First-principles data

r2SCAN meta-GGA predicts that the (110) facet of MgBeSe2 in I-42d, tetragonal (4.0 Å thick film) has an ionization potential (IP) of 6.54 eV.